With r2SCAN, we obtain for hexagonal Al6ScY (P-6m2) a mean atomic volume of 18.4 Å^3/atom.

Calculations on LiScVO4 (Imma) with r2SCAN+U yield a separation of the two highest valence bands in the VBM spin channel of 0.00 eV.

With r2SCAN+rVV10, we obtain for monoclinic C12H13N3O6 (P2_1) a mean Bader effective charge Q_B of C of 0.35 e, a mean Bader effective charge Q_B of H of 0.21 e, a mean Bader effective charge Q_B of O of -0.95 e and a mean Bader effective charge Q_B of N of -0.41 e.

With r2SCAN, we obtain for InSn4 (Immm) a ħω_p of 9.42 eV, a Fermi velocity v_F (rms) of 13.9 ×10⁵ m/s, a ρ·λ of 8.02 ×10⁻¹⁶ Ω m², an ω_p,min of 8.55 eV, a largest principal plasma frequency of 10.10 eV and a resistivity × MFP along the best axis of 7.15 ×10⁻¹⁶ Ω m².